AmCl<sub>3</sub>(0001) (P6<sub>3</sub>/m) (6.2-Å-thick slab) was studied in LDA+U (remark: doubtful), where its work function equals 6.72 eV. Ta<sub>2</sub>Co<sub>3</sub>Si(10-10) (P6<sub>3</sub>/mmc) (4.2-Å-thick slab) was studied in HSE06, where its work function equals 4.05 eV. The (010) surface of HfNiP (Pnma) (7.3 Å film) was studied in TM, where its work function equals 4.18 eV. A two-dimensional crystal of Hf<sub>2</sub>TaSSe<sub>5</sub> (Cm) (layer count 2) was studied in r2SCAN (remark: doubtful), where its work function equals 5.02 eV. Within PBEsol, W<sub>3</sub>GeSi<sub>5</sub>(110) (I4mm) (9.1-Å-thick slab) is found to have a work function of 4.45 eV. Cu<sub>8</sub>Ge(110) (I4/mmm) (10.7-Å-thick slab) was studied in r2SCAN, where its work function equals 4.56 eV. Within HSE06, FeIrCo<sub>4</sub>(110) (Pmmm) (8.2-Å-thick slab) (remark: not the ground state; doubtful) is found to have a work function of 4.81 eV. Within MS-PBEl, the (110) surface of Pd4SiP (I41/amd) (8.0 Å film) is found to have a work function of 4.70 eV. Within BEEF-vdW, Pd<sub>5</sub>Al<sub>2</sub>(001) (C2/c) (3.6-Å-thick slab) is found to have a work function of 4.58 eV. Within HSE06, the (010) surface of Mg2Ir2Al (Immm) (5.6 Å film) is found to have a work function of 3.85 eV. Sn<sub>4</sub>SbAs<sub>2</sub>(101) (I-42m) (15.7-Å-thick slab) was studied in PBEsol, where its work function equals 4.30 eV. Y<sub>2</sub>RuFe<sub>3</sub>(10-10) (P6<sub>3</sub>/mmc) (4.4-Å-thick slab) was studied in r2SCAN, where its work function equals 2.84 eV. Within PBEsol, Sc<sub>3</sub>InN<sub>4</sub>(001) (Pmmn) (12.7-Å-thick slab) is found to have a work function of 4.42 eV. TiTa<sub>6</sub>W<sub>5</sub>(001) (Immm) (13.6-Å-thick slab) was studied in r2SCAN, where its work function equals 4.85 eV. Within AM05, the (100) surface of Nb5Sn (Cmmm) (9.2 Å film) is found to have a work function of 4.17 eV. Au<sub>2</sub>InSn(100) (Pmmn) (4.2-Å-thick slab) was studied in HSE06 (remark: doubtful), where its work function equals 4.17 eV. The (100) surface plane of Fe2ErSi2 (I4/mmm, tetragonal) (7.8 Å slab) was studied in PBEsol, where its work function equals 4.20 eV. Ta<sub>12</sub>Cr(10-11) (R-3m) (9.2-Å-thick slab) was studied in HSE12, where its work function equals 4.18 eV. Within PBEsol, BaSr<sub>2</sub>Ca<sub>4</sub>(11-20) (P3m1) (4.0-Å-thick slab) is found to have a work function of 2.63 eV. A (001)-oriented film of Ti<sub>2</sub>TaNb<sub>8</sub> (~12 Å thick, indexed on the ordered crystal's axes, outermost Nb replaced by Sc) was studied in HSE06, where its work function equals 3.06 eV. A (100)-oriented film of Sc<sub>2</sub>Se (thickness ≈ 7 Å) was studied in LDA, where its work function equals 3.68 eV. The (11-20) surface of SrCuAs (P-6m2) (6.2 Å film) was studied in PBEsol, where its work function equals 3.50 eV. Within HSE06, the (101) surface of AgCuGa4 (P4/mmm) (13.7 Å film) (remark: doubtful: the cells may differ in a second way, such as a distortion that only some of them made, so their differences needn't come from the stated change) is found to have a work function of 4.21 eV. Within r2SCAN, a (010)-oriented film of BaRh<sub>2</sub>In<sub>5</sub> (~8 Å thick, indexed on the ordered crystal's axes, outermost In replaced by Zn) is found to have a work function of 3.87 eV.